First-principles data

Formula, Space group, Method, Magnetic moment per atom [μ_B/atom]
cobalt carbide (Co₂C), Pnnm, DFT-PBE, 0.00
Cs2AuRhI6, Fm-3m, r2SCAN+rVV10, 0.00